Simulation summary

formula, space group, system, functional, result
GaPS2Se2, "P1, triclinic", -, PBEsol, static εr 10.0
MgMnCo2, "P4/mmm, tetragonal", "(001) plane strained biaxially by -2.25%, remaining dimensions unchanged", r²SCAN+rVV10, DOS within ~0.2 eV of EF 0.745 states/eV per atom; mean magnitude of the group velocity on the Fermi surface 2.590 10⁵ m/s; spin polarisation near the Fermi level 10.36 %; maximum site-projected spin moment 2.438 μB; E(ε) − E(0) 12.90 meV atom⁻¹; average in-plane stress (tensile positive) -7.977 GPa
CuAgB2O4, "C2, monoclinic", -, RS-DDH, calculated energy band gap 4.50 eV
Li2ScMnSe4, P2/m, -, HSE06, enthalpy of formation -1.37 eV/atom
AuBiS2, R-3m, -, PBEsol, enthalpy of formation -0.20 eV/atom
Al3PAsSb, C2221, at 4.5 GPa, DD-RSH-CAM, calculated energy band gap 1.75 eV
KAuSe, "Cmcm, orthorhombic", -, HSE06@PBE, calculated energy band gap 2.72 eV
HfZr2SnC4, "P3m1, trigonal", -, HLE17, direction-averaged hole mass mh (harmonic mean) 1.256 m_0